Compound, Symmetry, Method, Mean Co-site bond distance (CN = 8) [Å]
PdCo5Al6, C2/m, GGA-PBEsol, 2.475